Calculations on a free-standing HfO2 slab (parent phase: monoclinic P21/c, orientation: (111), cation layers: 5) (εxx = εyy = +3%, clean slab) with r2SCAN on r2SCAN+rVV10 geometries (remark: not checked against measurements) yield a surface energy (mean of both faces, relative to the equally strained crystal) of 1.6 J/m², a total energy minus that of the strain-free bulk P21/c structure of 562.5 meV per cation, a bulk energy difference ΔE (equally strained parent crystal minus unstrained monoclinic P21/c) of 50.8 meV per cation and a magnitude of the vacuum-level offset between the two faces of 0.00 eV.
Calculations on a slab model of the tetragonal ZrO2 (110) surface (P42/nmc, free-standing, 6 cation layers) (hkl in the 3.6 × 3.6 × 5.2 Å cell setting, 2 H2O/26 Å² adsorbed on each face) with PBEsol on r2SCAN+rVV10 geometries (remark: the same calculation in r2SCAN+rVV10 missed its lab check) yield a surface energy (mean of both faces, relative to the crystal and free H2O at 0 K) of -0.3 J/m² and an adsorption energy per H2O relative to the bare film (negative if favorable) of -1.748 eV.